4H-SiC(0001), with one OH on each top Si atom, ordered monolayer of the aminosilane C15H35NSi (O-H* + R-SiMe2(NMe2) → O-SiMe2R* + HNMe2, R = undecyl), 3.05 molecules per nm², 1 per cell; BEEF-vdW on rev-vdW-DF2 geometries (remark: this kind of calculation missed its lab check; on the hexagonally stacked one of this polytype's two terraces; such changes were mostly too negative; the uncoated slab has two close forms, which differ in work function; the reference surface relaxed to a lower form); work function shift relative to the uncoated surface, from the vacuum potential step in the absence of band bending -0.55 eV
bare monoclinic HfO2(001), ordered monolayer of the phosphonic acid C6H2F5O3P (R-PO(OH)2 → RPO3H* + H*, R = pentafluorophenyl, H* on a surface anion), 2.53 molecules per nm², 2 per cell; rev-vdW-DF2 (remark: this kind of calculation missed its lab check; such changes were mostly too negative; the surface may rebuild to a lower form; protons moved, so the layer isn't quite the equation's product; includes a rearrangement of the surface); work function shift relative to the uncoated surface, from the vacuum potential step in the absence of band bending -1.04 eV
clean palladium (111) surface, ordered monolayer of the phosphonic acid C18H39O3P (R-PO(OH)2 → RPO3H* + ½ H2, R = octadecyl), 5.09 molecules per nm², 1 per cell; r²SCAN+rVV10 on rev-vdW-DF2 geometries (remark: this kind of calculation missed its lab check; r2SCAN+rVV10's magnetism here may be an artefact; such changes were mostly too negative); coating-induced work function change -1.53 eV
bare NiAl(110) surface, ordered monolayer of the carboxylic acid C3H6O2 (R-COOH → RCOO* + ½ H2, R = ethyl), 3.46 molecules per nm², 2 per cell; rev-vdW-DF2 (remark: this kind of calculation missed its lab check; such changes were mostly too negative); coating-induced work function change -1.71 eV
unpassivated (101̄0) face of wurtzite ZnO, ordered monolayer of the alcohol C12H26O (R-OH → RO* + H*, R = dodecyl, H* on a surface anion), 4.47 molecules per nm², 3 per cell; BEEF-vdW on rev-vdW-DF2 geometries (remark: this kind of calculation missed its lab check; such changes were mostly too negative; protons moved, so the layer isn't quite the equation's product); work function shift relative to the uncoated surface, from the vacuum potential step in the absence of band bending -0.87 eV
bare α-Al₂O₃(0001) slab, ordered monolayer of the phosphonic acid C7H9O3P (R-PO(OH)2 → RPO3H* + H*, R = benzyl, H* on a surface anion), 2.56 molecules per nm², 1 per cell; r²SCAN+rVV10 on rev-vdW-DF2 geometries (remark: this kind of calculation missed its lab check; such changes were mostly too negative; protons moved, so the layer isn't quite the equation's product; includes a rearrangement of the surface); work function shift relative to the uncoated surface, from the vacuum potential step in the absence of band bending -0.10 eV
bare Ta(110), ordered monolayer of the carboxylic acid C5H10O2 (R-COOH → RCOO* + ½ H2, R = butyl), 3.72 molecules per nm², 2 per cell; optB88-vdW on rev-vdW-DF2 geometries (remark: this kind of calculation missed its lab check; such changes were mostly too negative; noisy by about 0.05 eV; a carboxylate has bent over, and binds through its carbon too); coating-induced work function change -1.30 eV
bare TiC(100) surface, ordered monolayer of the thiol C6H6S (R-SH → RS* + ½ H2, R = phenyl), 3.06 molecules per nm², 2 per cell; optB88-vdW on rev-vdW-DF2 geometries (remark: this kind of calculation missed its lab check; such changes were mostly too negative; noisy by about 0.05 eV); coating-induced work function change -1.43 eV
clean aluminum (111) surface, ordered monolayer of the phosphonic acid C7H9O3P (R-PO(OH)2 → RPO3H* + ½ H2, R = benzyl), 4.84 molecules per nm², 2 per cell; optB88-vdW on rev-vdW-DF2 geometries (remark: this kind of calculation missed its lab check; such changes were mostly too negative; noisy by about 0.05 eV; a thicker slab binds a little more weakly); coating-induced work function change -1.65 eV
clean nickel (111) surface, ordered monolayer of the thiol C12H26S (R-SH → RS* + ½ H2, R = dodecyl), 3.85 molecules per nm², 1 per cell; optB88-vdW on rev-vdW-DF2 geometries (remark: this kind of calculation missed its lab check; such changes were mostly too negative; noisy by about 0.05 eV); coating-induced work function change -1.89 eV
bare WC(0001), ending in W, ordered monolayer of the carboxylic acid C13H26O2 (R-COOH → RCOO* + ½ H2, R = dodecyl), 4.55 molecules per nm², 1 per cell; optB88-vdW on rev-vdW-DF2 geometries (remark: this kind of calculation missed its lab check; such changes were mostly too negative; noisy by about 0.05 eV; a carboxylate has bent over, and binds through its carbon too); coating-induced work function change -0.52 eV
bare TiN(100), ordered monolayer of C6H6O (R-OH → RO* + ½ H2, R = phenyl), 3.2 molecules per nm², 2 per cell; r²SCAN+rVV10 on rev-vdW-DF2 geometries (remark: this kind of calculation missed its lab check; such changes were mostly too negative; a ring has leant over, and binds through its carbons); coating-induced work function change 1.08 eV
bare RuO₂(110) surface, ordered monolayer of the carboxylic acid C13H26O2 (R-COOH → RCOO* + H*, R = dodecyl, H* on a surface anion), 3.4 molecules per nm², 2 per cell; r²SCAN+rVV10 on rev-vdW-DF2 geometries (remark: this kind of calculation missed its lab check; r2SCAN+rVV10's magnetism here may be an artefact; such changes were mostly too negative; without spin, though the layer may be magnetic); coating-induced work function change -0.76 eV
clean copper (100) surface, ordered monolayer of the phosphonic acid C11H23O3P (R-PO(OH)2 → RPO3H* + ½ H2, R = undec-10-enyl), 4.51 molecules per nm², 2 per cell; optB88-vdW on rev-vdW-DF2 geometries (remark: this kind of calculation missed its lab check; such changes were mostly too negative; noisy by about 0.05 eV); coating-induced work function change -0.57 eV
bare Ir(111), ordered monolayer of the sulfonic acid C18H38O3S (R-SO3H → RSO3* + ½ H2, R = octadecyl), 4.49 molecules per nm², 2 per cell; optB88-vdW on rev-vdW-DF2 geometries (remark: this kind of calculation missed its lab check; such changes were mostly too negative; noisy by about 0.05 eV); coating-induced work function change -1.93 eV
bare AlN(101̄0) surface, ordered monolayer of the carboxylic acid C12H22O2 (R-COOH → RCOO* + H*, R = undec-10-enyl, H* on a surface anion), 2.59 molecules per nm², 2 per cell; r²SCAN+rVV10 on rev-vdW-DF2 geometries (remark: this kind of calculation missed its lab check; such changes were mostly too negative); work function shift relative to the uncoated surface, from the vacuum potential step in the absence of band bending -1.19 eV